Simulation summary

- gaseous GeMeEt, name: ethyl(methyl)germanium: binary-encounter-Bethe (BEB) theory on G0W0 levels//ωB97X-D3(BJ) (remark: not checked against measurements) electron-impact TICS at 70 eV 13.7 Å², electron-impact TICS at 100 eV 12.9 Å², electron-impact TICS at 200 eV 9.79 Å², electron-impact TICS at 500 eV 5.55 Å², electron-impact TICS at 1000 eV 3.31 Å²
- gaseous As(OMe), name: methoxoarsenic: binary-encounter-Bethe (BEB) theory on G0W0 levels//ωB97X-D3(BJ) (remark: not checked against measurements) electron-impact TICS at 70 eV 8.79 Å², electron-impact TICS at 100 eV 8.46 Å², electron-impact TICS at 200 eV 6.63 Å², electron-impact TICS at 500 eV 3.86 Å², electron-impact TICS at 1000 eV 2.33 Å²
- gaseous FeH(CO)4, name: tetracarbonylhydridoiron: binary-encounter-Bethe (BEB) theory on G0W0 levels//ωB97X-D3(BJ) (remark: not checked against measurements) electron-impact TICS at 70 eV 15.5 Å², electron-impact TICS at 100 eV 16.1 Å², electron-impact TICS at 200 eV 14.1 Å², electron-impact TICS at 500 eV 9.10 Å², electron-impact TICS at 1000 eV 5.74 Å²
- gaseous GaClBr, name: bromochlorogallium: binary-encounter-Bethe (BEB) theory on G0W0 levels//ωB97X-D3(BJ) (remark: not checked against measurements) electron-impact TICS at 70 eV 10.7 Å², electron-impact TICS at 100 eV 10.1 Å², electron-impact TICS at 200 eV 7.92 Å², electron-impact TICS at 500 eV 4.75 Å², electron-impact TICS at 1000 eV 2.95 Å²